Simulation summary

With r²SCAN, we obtain for FePb2TaO6 (C2/m) an average distance from the Fe site to its 6 nearest neighbors of 2.031 Å.
Calculations on TaFePb2Si2 (C2/m) with GGA-PBEsol yield an average distance from the Fe site to its 6 nearest neighbors of 2.811 Å.
With GGA-PBEsol, we obtain for LiFeS2 (C2/m) an average distance from the Fe site to its 6 nearest neighbors of 2.267 Å.